DFT results

- acidic Ga–As hydrolysis (cluster: Ga(OH)$_2$(H$_2$O)-AsH$_2$, model for: GaAs, etchant: aq. H$_3$O⁺), 2 further explicit waters, etchant at 1 mol/L, hydrolysis: ωB97M-V/SMD//B3LYP-D4 (remark: this method missed its lab check; the metal has fewer neighbors than in many solids, so may react far more easily than its film; the metal may hold too few waters; ωB97M-V's barriers on metals are below measured ones) gas-phase electronic part of the Gibbs energy barrier at 25 °C 120.4 kJ/mol, continuum solvation part of the Gibbs energy barrier at 25 °C -37.0 kJ/mol, zero-point part of the Gibbs energy barrier at 25 °C -12.7 kJ/mol, thermal enthalpy part of the Gibbs energy barrier at 25 °C -1.7 kJ/mol, entropic (-TΔS) part of the Gibbs energy barrier at 25 °C 3.6 kJ/mol
- silicon–chlorine bond scission in SiCl$_3$-Cl on reaction with OH⁻ under aqueous conditions, 3 further explicit waters, etchant at 1 mol/L, associative path: ωB97M-V/SMD//B3LYP-D4 (remark: this method missed its lab check) gas-phase electronic part of the Gibbs energy barrier at 25 °C -41.8 kJ/mol, continuum solvation part of the Gibbs energy barrier at 25 °C 34.9 kJ/mol, zero-point part of the Gibbs energy barrier at 25 °C 5.8 kJ/mol, thermal enthalpy part of the Gibbs energy barrier at 25 °C 0.8 kJ/mol, entropic (-TΔS) part of the Gibbs energy barrier at 25 °C 51.4 kJ/mol
- the aqueous oxidation of the Ge-Si bond of GeH2(SiH3)-SiH3 (a cluster model of SiGe) by Cl2, 3 further explicit waters, etchant at 1 mol/L, one-step oxidation: ωB97M-V/SMD//B3LYP-D4 (remark: this method missed its lab check; ωB97M-V's barriers for Ge and SiGe are far above those from measured etch rates) gas-phase electronic part of the Gibbs energy barrier at 25 °C 72.9 kJ/mol, continuum solvation part of the Gibbs energy barrier at 25 °C -26.6 kJ/mol, zero-point part of the Gibbs energy barrier at 25 °C 5.4 kJ/mol, thermal enthalpy part of the Gibbs energy barrier at 25 °C 1.6 kJ/mol, entropic (-TΔS) part of the Gibbs energy barrier at 25 °C 50.5 kJ/mol
- oxidation by aqueous H$_2$O$_2$ of the Si–Si bond in silicon modeled as a Si(SiH$_3$)(OH)$_2$–SiH$_3$ cluster, 3 further explicit waters, etchant at 1 mol/L, multistep oxidation: ωB97M-V/SMD//B3LYP-D4 (remark: this method missed its lab check) gas-phase electronic part of the Gibbs energy barrier at 25 °C -8.8 kJ/mol, continuum solvation part of the Gibbs energy barrier at 25 °C 40.5 kJ/mol, zero-point part of the Gibbs energy barrier at 25 °C 1.6 kJ/mol, thermal enthalpy part of the Gibbs energy barrier at 25 °C -0.3 kJ/mol, entropic (-TΔS) part of the Gibbs energy barrier at 25 °C 53.7 kJ/mol
- cleavage of the Si–O bond by HF in water for the Si(OSiH$_3$)F$_2$-OSiH$_3$ cluster model of SiO$_2$, 1 further explicit water, etchant at 1 mol/L, associative path: ωB97M-V/SMD//B3LYP-D4 (remark: this method missed its lab check) gas-phase electronic part of the Gibbs energy barrier at 25 °C 8.7 kJ/mol, continuum solvation part of the Gibbs energy barrier at 25 °C -15.6 kJ/mol, zero-point part of the Gibbs energy barrier at 25 °C 7.6 kJ/mol, thermal enthalpy part of the Gibbs energy barrier at 25 °C -2.4 kJ/mol, entropic (-TΔS) part of the Gibbs energy barrier at 25 °C 51.4 kJ/mol
- H$_3$PO$_4$-mediated Si–O bond hydrolysis in SiF$_3$–OSiH$_3$ (SiO$_2$ cluster model) in water, 3 further explicit waters, etchant at 1 mol/L, associative path: ωB97M-V/SMD//B3LYP-D4 (remark: this method missed its lab check) gas-phase electronic part of the Gibbs energy barrier at 25 °C -43.6 kJ/mol, continuum solvation part of the Gibbs energy barrier at 25 °C 28.5 kJ/mol, zero-point part of the Gibbs energy barrier at 25 °C 4.6 kJ/mol, thermal enthalpy part of the Gibbs energy barrier at 25 °C -1.7 kJ/mol, entropic (-TΔS) part of the Gibbs energy barrier at 25 °C 58.9 kJ/mol
- the aqueous cleavage of the Si-O bond of Si(OSiH3)F2-OSiH3 (a cluster model of SiO2) by H2PO4⁻, 3 further explicit waters, etchant at 1 mol/L, associative path: ωB97M-V/SMD//B3LYP-D4 (remark: this method missed its lab check) gas-phase electronic part of the Gibbs energy barrier at 25 °C -148.5 kJ/mol, continuum solvation part of the Gibbs energy barrier at 25 °C 116.7 kJ/mol, zero-point part of the Gibbs energy barrier at 25 °C 7.1 kJ/mol, thermal enthalpy part of the Gibbs energy barrier at 25 °C -3.6 kJ/mol, entropic (-TΔS) part of the Gibbs energy barrier at 25 °C 66.8 kJ/mol
- cleavage of the Si–Br bond by water, assisted by NH$_3$, in the Si(SiH$_3$)$_3$–Br cluster model of halogen-etched silicon in aqueous solution, 3 further explicit waters, etchant at 1 mol/L, direct path with no adduct: ωB97M-V/SMD//B3LYP-D4 (remark: this method missed its lab check; rough, as its top isn't a saddle) gas-phase electronic part of the Gibbs energy barrier at 25 °C -60.0 kJ/mol, continuum solvation part of the Gibbs energy barrier at 25 °C 31.6 kJ/mol, zero-point part of the Gibbs energy barrier at 25 °C 5.4 kJ/mol, thermal enthalpy part of the Gibbs energy barrier at 25 °C 1.8 kJ/mol, entropic (-TΔS) part of the Gibbs energy barrier at 25 °C 50.8 kJ/mol
- the aqueous cleavage of the Si-F bond of SiH2(SiH3)-F (a cluster model of silicon after a halogen's etch) by OH⁻, 3 further explicit waters, etchant at 1 mol/L, associative path: ωB97M-V/SMD//B3LYP-D4 (remark: this method missed its lab check; rough, as its top isn't a saddle) gas-phase electronic part of the Gibbs energy barrier at 25 °C -27.0 kJ/mol, continuum solvation part of the Gibbs energy barrier at 25 °C 8.3 kJ/mol, zero-point part of the Gibbs energy barrier at 25 °C 6.6 kJ/mol, thermal enthalpy part of the Gibbs energy barrier at 25 °C 2.6 kJ/mol, entropic (-TΔS) part of the Gibbs energy barrier at 25 °C 44.0 kJ/mol
- neutral aqueous hydrolysis of Ga(OH)$_2$(H$_2$O)–PH$_2$ (a cluster mimicking GaP) at the Ga–P bond, 2 further explicit waters, in pure water, hydrolysis: ωB97M-V/SMD//B3LYP-D4 (remark: this method missed its lab check; the metal has fewer neighbors than in many solids, so may react far more easily than its film; the metal may hold too few waters; ωB97M-V's barriers on metals are below measured ones) gas-phase electronic part of the Gibbs energy barrier at 25 °C 92.9 kJ/mol, continuum solvation part of the Gibbs energy barrier at 25 °C -10.5 kJ/mol, zero-point part of the Gibbs energy barrier at 25 °C -13.7 kJ/mol, thermal enthalpy part of the Gibbs energy barrier at 25 °C -1.4 kJ/mol, entropic (-TΔS) part of the Gibbs energy barrier at 25 °C 3.2 kJ/mol
- Si-N cleavage reaction in the SiN_x wet etch by aqueous NH$_3$ (model cluster Si(NH$_2$)$_3$-NHSiH$_3$), 3 further explicit waters, etchant at 1 mol/L, associative path: ωB97M-V/SMD//B3LYP-D4 (remark: this method missed its lab check; ωB97M-V's Si-N barriers are far below those from measured etch rates) gas-phase electronic part of the Gibbs energy barrier at 25 °C 126.8 kJ/mol, continuum solvation part of the Gibbs energy barrier at 25 °C -91.4 kJ/mol, zero-point part of the Gibbs energy barrier at 25 °C 12.0 kJ/mol, thermal enthalpy part of the Gibbs energy barrier at 25 °C -8.6 kJ/mol, entropic (-TΔS) part of the Gibbs energy barrier at 25 °C 71.0 kJ/mol
- Si-Si bond breaking by HF in the presence of H$_3$O⁺ in water for silicon modeled as a SiH(SiH$_3$)$_2$-SiH$_3$ cluster, 3 further explicit waters, etchant at 1 mol/L, its parts already together, associative path: ωB97M-V/SMD//B3LYP-D4 (remark: this method missed its lab check) gas-phase electronic part of the Gibbs energy barrier at 25 °C 232.9 kJ/mol, continuum solvation part of the Gibbs energy barrier at 25 °C -145.5 kJ/mol, zero-point part of the Gibbs energy barrier at 25 °C 6.6 kJ/mol, thermal enthalpy part of the Gibbs energy barrier at 25 °C 1.8 kJ/mol, entropic (-TΔS) part of the Gibbs energy barrier at 25 °C 50.0 kJ/mol
- cleavage of the Y–O bond by HF in water for the YF$_2$(H$_2$O)-OY(OH)$_2$(H$_2$O) cluster model of Y$_2$O$_3$, 3 further explicit waters, etchant at 1 mol/L, a path on which the metal first binds the new group: ωB97M-V/SMD//B3LYP-D4 (remark: this method missed its lab check; the metal has fewer neighbors than in many solids, so may react far more easily than its film; the metal may hold too few waters; ωB97M-V's barriers on metals are below measured ones; forms with a further bridge, which can be much lower, were left out) gas-phase electronic part of the Gibbs energy barrier at 25 °C 62.4 kJ/mol, continuum solvation part of the Gibbs energy barrier at 25 °C -12.5 kJ/mol, zero-point part of the Gibbs energy barrier at 25 °C -4.3 kJ/mol, thermal enthalpy part of the Gibbs energy barrier at 25 °C -2.4 kJ/mol, entropic (-TΔS) part of the Gibbs energy barrier at 25 °C 3.7 kJ/mol
- aqueous cleavage of the As-O bond of As(OH)2-OAs(OH)2 (a cluster model of the native oxide of a III-V compound of As) by F⁻, 3 further explicit waters, etchant at 1 mol/L, associative path: ωB97M-V/SMD//B3LYP-D4 (remark: this method missed its lab check) gas-phase electronic part of the Gibbs energy barrier at 25 °C -85.6 kJ/mol, continuum solvation part of the Gibbs energy barrier at 25 °C 83.8 kJ/mol, zero-point part of the Gibbs energy barrier at 25 °C 7.5 kJ/mol, thermal enthalpy part of the Gibbs energy barrier at 25 °C -1.6 kJ/mol, entropic (-TΔS) part of the Gibbs energy barrier at 25 °C 59.2 kJ/mol
- reaction Si(SiH$_3$)$_2$(OH)-SiH$_3$ + F⁻ (Si-Si cleavage, aqueous, Si cluster model), 6 further explicit waters, etchant at 1 mol/L, associative path: ωB97M-V/SMD//B3LYP-D4 (remark: this method missed its lab check; rough, as its top isn't a saddle) gas-phase electronic part of the Gibbs energy barrier at 25 °C -21.0 kJ/mol, continuum solvation part of the Gibbs energy barrier at 25 °C 29.0 kJ/mol, zero-point part of the Gibbs energy barrier at 25 °C -0.1 kJ/mol, thermal enthalpy part of the Gibbs energy barrier at 25 °C 1.7 kJ/mol, entropic (-TΔS) part of the Gibbs energy barrier at 25 °C 50.0 kJ/mol
- splitting of the Zr–N bond of Zr(OH)$_3$-NH$_2$ (a molecular model of the oxidised surface of zirconium nitride) on reaction with HF in water, 3 further explicit waters, etchant at 1 mol/L, a path on which the metal first binds the new group: ωB97M-V/SMD//B3LYP-D4 (remark: this method missed its lab check; the metal has fewer neighbors than in many solids, so may react far more easily than its film; the metal may hold too few waters; ωB97M-V's barriers on metals are below measured ones) gas-phase electronic part of the Gibbs energy barrier at 25 °C 52.0 kJ/mol, continuum solvation part of the Gibbs energy barrier at 25 °C -2.6 kJ/mol, zero-point part of the Gibbs energy barrier at 25 °C -0.4 kJ/mol, thermal enthalpy part of the Gibbs energy barrier at 25 °C -1.7 kJ/mol, entropic (-TΔS) part of the Gibbs energy barrier at 25 °C 2.3 kJ/mol
- neutral aqueous hydrolysis of Si(OH)$_3$–OSi(OH)$_3$ (a cluster mimicking SiO$_2$) at the Si–O bond, no further explicit waters, etchant at 1 mol/L, associative path: ωB97M-V/SMD//B3LYP-D4 (remark: this method missed its lab check) gas-phase electronic part of the Gibbs energy barrier at 25 °C 105.5 kJ/mol, continuum solvation part of the Gibbs energy barrier at 25 °C -8.2 kJ/mol, zero-point part of the Gibbs energy barrier at 25 °C 9.2 kJ/mol, thermal enthalpy part of the Gibbs energy barrier at 25 °C -5.6 kJ/mol, entropic (-TΔS) part of the Gibbs energy barrier at 25 °C 34.2 kJ/mol
- acidic Si–C hydrolysis (cluster: SiF$_3$-CH$_3$, model for: low-k SiCOH, etchant: aq. H$_3$O⁺), 3 further explicit waters, etchant at 1 mol/L, associative path: ωB97M-V/SMD//B3LYP-D4 (remark: this method missed its lab check; probably too high, as the hydronium must stay beside the bond) gas-phase electronic part of the Gibbs energy barrier at 25 °C 202.6 kJ/mol, continuum solvation part of the Gibbs energy barrier at 25 °C -80.5 kJ/mol, zero-point part of the Gibbs energy barrier at 25 °C 3.9 kJ/mol, thermal enthalpy part of the Gibbs energy barrier at 25 °C -6.9 kJ/mol, entropic (-TΔS) part of the Gibbs energy barrier at 25 °C 65.9 kJ/mol
- the aqueous cleavage of the Si-O bond of Si(OSi(OH)3)2(OH)-OSi(OH)3 (a cluster model of SiO2) by water, 3 further explicit waters, in pure water, associative path: ωB97M-V/SMD//B3LYP-D4 (remark: this method missed its lab check) gas-phase electronic part of the Gibbs energy barrier at 25 °C 15.8 kJ/mol, continuum solvation part of the Gibbs energy barrier at 25 °C -1.9 kJ/mol, zero-point part of the Gibbs energy barrier at 25 °C 8.9 kJ/mol, thermal enthalpy part of the Gibbs energy barrier at 25 °C -6.9 kJ/mol, entropic (-TΔS) part of the Gibbs energy barrier at 25 °C 63.9 kJ/mol
- Sn-O bond scission by aqueous HF$_2$⁻ in Sn(OH)$_3$-OSi(OH)$_3$ (a model cluster for Sn silicate), 3 further explicit waters, etchant at 1 mol/L, a path on which the metal first binds the new group: ωB97M-V/SMD//B3LYP-D4 (remark: this method missed its lab check; the metal has fewer neighbors than in many solids, so may react far more easily than its film; the metal may hold too few waters; ωB97M-V's barriers on metals are below measured ones; forms with a further bridge, which can be much lower, were left out) gas-phase electronic part of the Gibbs energy barrier at 25 °C 4.1 kJ/mol, continuum solvation part of the Gibbs energy barrier at 25 °C 46.5 kJ/mol, zero-point part of the Gibbs energy barrier at 25 °C -0.1 kJ/mol, thermal enthalpy part of the Gibbs energy barrier at 25 °C -2.4 kJ/mol, entropic (-TΔS) part of the Gibbs energy barrier at 25 °C 4.0 kJ/mol
- aqueous cleavage of the Si-N bond of Si(NHSiH3)3-NH2 (a cluster model of silicon nitride) by NH2OH (by its O), 3 further explicit waters, etchant at 1 mol/L, associative path: ωB97M-V/SMD//B3LYP-D4 (remark: this method missed its lab check; ωB97M-V's Si-N barriers are far below those from measured etch rates) gas-phase electronic part of the Gibbs energy barrier at 25 °C 29.9 kJ/mol, continuum solvation part of the Gibbs energy barrier at 25 °C -23.3 kJ/mol, zero-point part of the Gibbs energy barrier at 25 °C 8.6 kJ/mol, thermal enthalpy part of the Gibbs energy barrier at 25 °C -2.1 kJ/mol, entropic (-TΔS) part of the Gibbs energy barrier at 25 °C 58.9 kJ/mol
- aqueous cleavage of the Si-Si bond of Si(SiH3)(PH2)(OH)-SiH3 (a cluster model of silicon with phosphorus) by water, 3 further explicit waters, in pure water, associative path: ωB97M-V/SMD//B3LYP-D4 (remark: this method missed its lab check) gas-phase electronic part of the Gibbs energy barrier at 25 °C 105.7 kJ/mol, continuum solvation part of the Gibbs energy barrier at 25 °C -49.5 kJ/mol, zero-point part of the Gibbs energy barrier at 25 °C 5.0 kJ/mol, thermal enthalpy part of the Gibbs energy barrier at 25 °C -3.2 kJ/mol, entropic (-TΔS) part of the Gibbs energy barrier at 25 °C 50.9 kJ/mol
- breaking of the silicon-silicon bond in Si(OH)$_3$-SiH$_3$ (a molecular model of silicon) by liquid water, 2 further explicit waters, in pure water, associative path: ωB97M-V/SMD//B3LYP-D4 (remark: this method missed its lab check) gas-phase electronic part of the Gibbs energy barrier at 25 °C 26.1 kJ/mol, continuum solvation part of the Gibbs energy barrier at 25 °C 7.2 kJ/mol, zero-point part of the Gibbs energy barrier at 25 °C 12.3 kJ/mol, thermal enthalpy part of the Gibbs energy barrier at 25 °C -7.3 kJ/mol, entropic (-TΔS) part of the Gibbs energy barrier at 25 °C 57.5 kJ/mol
- Hf-O bond breaking by OH⁻(aq) in HfO$_2$ modeled as a Hf(OH)$_2$F-OHf(OH)$_3$ cluster, 3 further explicit waters, etchant at 1 mol/L, hydrolysis: ωB97M-V/SMD//B3LYP-D4 (remark: this method missed its lab check; the metal has fewer neighbors than in many solids, so may react far more easily than its film; the metal may hold too few waters; ωB97M-V's barriers on metals are below measured ones; forms with a further bridge, which can be much lower, were left out) gas-phase electronic part of the Gibbs energy barrier at 25 °C 59.2 kJ/mol, continuum solvation part of the Gibbs energy barrier at 25 °C -5.7 kJ/mol, zero-point part of the Gibbs energy barrier at 25 °C 1.8 kJ/mol, thermal enthalpy part of the Gibbs energy barrier at 25 °C -2.5 kJ/mol, entropic (-TΔS) part of the Gibbs energy barrier at 25 °C 3.9 kJ/mol
- HCl-assisted oxidation by H$_2$O$_2$ in water of the Ge-Si bond in a GeH$_2$(SiH$_3$)-SiH$_3$ cluster representing SiGe, 3 further explicit waters, etchant at 1 mol/L, its parts already together, one-step oxidation: ωB97M-V/SMD//B3LYP-D4 (remark: this method missed its lab check; ωB97M-V's barriers for Ge and SiGe are far above those from measured etch rates) gas-phase electronic part of the Gibbs energy barrier at 25 °C 78.3 kJ/mol, continuum solvation part of the Gibbs energy barrier at 25 °C 13.2 kJ/mol, zero-point part of the Gibbs energy barrier at 25 °C -2.3 kJ/mol, thermal enthalpy part of the Gibbs energy barrier at 25 °C 0.9 kJ/mol, entropic (-TΔS) part of the Gibbs energy barrier at 25 °C 50.6 kJ/mol
- Si nitride Si-N bond cleavage by F⁻ (Si(NH$_2$)$_2$F-NHSiH$_3$ cluster, water as solvent), 2 further explicit waters, etchant at 1 mol/L, associative path: ωB97M-V/SMD//B3LYP-D4 (remark: this method missed its lab check; ωB97M-V's Si-N barriers are far below those from measured etch rates) gas-phase electronic part of the Gibbs energy barrier at 25 °C 103.3 kJ/mol, continuum solvation part of the Gibbs energy barrier at 25 °C -26.0 kJ/mol, zero-point part of the Gibbs energy barrier at 25 °C -3.9 kJ/mol, thermal enthalpy part of the Gibbs energy barrier at 25 °C -0.5 kJ/mol, entropic (-TΔS) part of the Gibbs energy barrier at 25 °C 0.8 kJ/mol
- aqueous cleavage of the Si-Si bond of Si(OSiH3)(SiH3)(OH)-SiH3 (a cluster model of silicon with oxygen) by HF, 3 further explicit waters, etchant at 1 mol/L, associative path: ωB97M-V/SMD//B3LYP-D4 (remark: this method missed its lab check) gas-phase electronic part of the Gibbs energy barrier at 25 °C 89.8 kJ/mol, continuum solvation part of the Gibbs energy barrier at 25 °C -76.3 kJ/mol, zero-point part of the Gibbs energy barrier at 25 °C 6.1 kJ/mol, thermal enthalpy part of the Gibbs energy barrier at 25 °C -1.9 kJ/mol, entropic (-TΔS) part of the Gibbs energy barrier at 25 °C 55.0 kJ/mol
- aqueous cleavage of the Si-O bond of Si(OSiH3)2(SiH3)-OSiH3 (a cluster model of silicon's native oxide) by water, 3 further explicit waters, in pure water, associative path: ωB97M-V/SMD//B3LYP-D4 (remark: this method missed its lab check) gas-phase electronic part of the Gibbs energy barrier at 25 °C 42.1 kJ/mol, continuum solvation part of the Gibbs energy barrier at 25 °C -11.3 kJ/mol, zero-point part of the Gibbs energy barrier at 25 °C 5.6 kJ/mol, thermal enthalpy part of the Gibbs energy barrier at 25 °C -8.3 kJ/mol, entropic (-TΔS) part of the Gibbs energy barrier at 25 °C 68.6 kJ/mol
- hydrolytic cleavage of the Si–H bond in Si(OH)$_3$-H in liquid water, 3 further explicit waters, in pure water, associative path: ωB97M-V/SMD//B3LYP-D4 (remark: this method missed its lab check) gas-phase electronic part of the Gibbs energy barrier at 25 °C 43.2 kJ/mol, continuum solvation part of the Gibbs energy barrier at 25 °C 14.8 kJ/mol, zero-point part of the Gibbs energy barrier at 25 °C 3.1 kJ/mol, thermal enthalpy part of the Gibbs energy barrier at 25 °C -4.3 kJ/mol, entropic (-TΔS) part of the Gibbs energy barrier at 25 °C 49.1 kJ/mol
- reaction of the F⁻ anion with Si(GeH$_3$)(OH)$_2$–GeH$_3$ (model compound for SiGe) that cleaves the Si–Ge linkage in water, 3 further explicit waters, etchant at 1 mol/L, associative path: ωB97M-V/SMD//B3LYP-D4 (remark: this method missed its lab check; ωB97M-V's barriers for Ge and SiGe are far above those from measured etch rates) gas-phase electronic part of the Gibbs energy barrier at 25 °C -111.0 kJ/mol, continuum solvation part of the Gibbs energy barrier at 25 °C 79.1 kJ/mol, zero-point part of the Gibbs energy barrier at 25 °C 13.7 kJ/mol, thermal enthalpy part of the Gibbs energy barrier at 25 °C -3.7 kJ/mol, entropic (-TΔS) part of the Gibbs energy barrier at 25 °C 63.1 kJ/mol
- aqueous cleavage of the Sn-O bond of Sn(CH3)(OH)2-OSn(OH)2CH3 (a cluster model of a tin-oxo resist) by oxalic acid, 3 further explicit waters, etchant at 1 mol/L, a path on which the metal first binds the new group: ωB97M-V/SMD//B3LYP-D4 (remark: this method missed its lab check; the metal has fewer neighbors than in many solids, so may react far more easily than its film; the metal may hold too few waters; ωB97M-V's barriers on metals are below measured ones; forms with a further bridge, which can be much lower, were left out) gas-phase electronic part of the Gibbs energy barrier at 25 °C 70.0 kJ/mol, continuum solvation part of the Gibbs energy barrier at 25 °C -44.3 kJ/mol, zero-point part of the Gibbs energy barrier at 25 °C 2.7 kJ/mol, thermal enthalpy part of the Gibbs energy barrier at 25 °C -3.0 kJ/mol, entropic (-TΔS) part of the Gibbs energy barrier at 25 °C 6.7 kJ/mol
- Si-Ge bond breaking by HF$_2$⁻(aq) in SiGe modeled as a SiH(SiH$_3$)$_2$-GeH$_3$ cluster, 3 further explicit waters, etchant at 1 mol/L, associative path: ωB97M-V/SMD//B3LYP-D4 (remark: this method missed its lab check; a lower path may exist; ωB97M-V's barriers for Ge and SiGe are far above those from measured etch rates) gas-phase electronic part of the Gibbs energy barrier at 25 °C 10.7 kJ/mol, continuum solvation part of the Gibbs energy barrier at 25 °C 55.1 kJ/mol, zero-point part of the Gibbs energy barrier at 25 °C -6.2 kJ/mol, thermal enthalpy part of the Gibbs energy barrier at 25 °C 1.5 kJ/mol, entropic (-TΔS) part of the Gibbs energy barrier at 25 °C 50.6 kJ/mol